DFT results

Q: What does GAM give for RuNi3Co2 (P3m1)?
A: The density of electronic states g(E) within roughly 0.2 eV on either side of the Fermi level is 1.445 states/eV per atom, the degree of spin polarisation around EF is -50.19 % and the largest single-site spin moment (m_max) is 1.864 Bohr magnetons.

Task: estimate the mBJ result for BeMgO2 (I-42d).
Answer: computed lowest direct band-gap energy E_dir 7.046 eV

Task: estimate the MS-PBEl result for FeCo5Zn2 (I4/mmm, #139).
Answer: density of electronic states g(E) within roughly 0.2 eV on either side of the Fermi level 0.429 states/eV per atom, degree of spin polarisation around EF -24.15 % and largest single-site spin moment (m_max) 2.755 Bohr magnetons

Task: estimate the EAM (force field) result for TiAu3 (Pmmn, #59).
Answer: lowest zone-centre optic mode frequency (negative when imaginary) 47.82 cm^-1